monoclinic AgZnScSe₃ in Cm | r2SCAN | mean electron mass 0.33 m_e
tetragonal CaC₄Se₄ in I4₁/amd | AM05 (remark: doubtful) | mean electron mass 0.59 m_e
PdTeBr2 in P21/m | GAM | mean electron mass 0.49 m_e
trigonal KBiF₆ in P312 | HSE06 | mean electron mass 1.56 m_e
rhombohedral Rb₃AuC₄N₄ in R3c | HSE06 (remark: doubtful: the cell isn't fully relaxed) | mean electron mass 1.38 m_e
tetragonal PbCdSe₂ in P-4m2 | PBEsol | mean electron mass 0.68 m_e
tetragonal InGaB₂N₄ in I-42m | HLE17 | mean electron mass 0.28 m_e
LiAgGa2Se4 in I-4 | r2SCAN+D3(BJ) | mean electron mass 0.18 m_e
tetragonal ScPbO₂Cl in I4mm | MVS | mean electron mass 1.79 m_e
tetragonal CaCu₂SiS₄ in I-42m | WC | mean electron mass 0.22 m_e
rhombohedral MgCdZnTe₃ in R3m | PBEsol | mean electron mass 0.10 m_e
tetragonal Na₂Mg₂SbAs in P4mm, 1 + 1 superlattice | PBEsol | mean electron mass 0.14 m_e
rhombohedral SrSnTe₂ in R-3m | r2SCAN | mean electron mass 0.22 m_e
monoclinic Ca₂Sb₂O₇ in C2/m | TASK | mean electron mass 0.62 m_e
trigonal YGa₄AlAs₆ in P3m1 | vdW-DF3-opt1 | mean electron mass 0.06 m_e
rhombohedral SrS₂O₆ in R3 | PBEsol | mean electron mass 0.86 m_e